Compound	Space group	Case	Theory	Magnetic moment per atom [μ_B/atom]
HfV	P-6m2	at 20 GPa	PBEsol	0.00